DFT results

compound & symmetry & theory & ΔHf [eV per atom] & expt. \\
\hline
ScZrB2N & R3m & r2SCAN & -1.41 & - \\
trimagnesium diantimonide & R-3c & r²SCAN+rVV10 & -0.44 & Mg3Sb2 (P-3m1): formation enthalpy -71.7 kcal/mol (298 K) \\
RbCuS2 & Cmcm & r2SCAN & -0.68 & - \\
MgTiSb2O8 & Cmmm & r2SCAN & -2.27 & - \\
Heusler Fe2TiSn & Fm-3m & r2SCAN & -0.12 & - \\
Sb2TeS2 & Pnma & r²SCAN+D4 & -0.23 & - \\
KTa2RuTe3 & Pm & vdW-DF3-opt2 & -0.50 & - \\
Mn2FeO3 & P2 & r²SCAN+U & -1.79 & - \\
SiPS & Pnna & r2SCAN & -0.45 & - \\
Tl2Ti2O7 & P43212 & r2SCAN & -2.12 & - \\
Sc3B4O & P63/mmc & r2SCAN & -1.51 & - \\
Re2C & P63/mmc & r²SCAN+rVV10 & 0.13 & - \\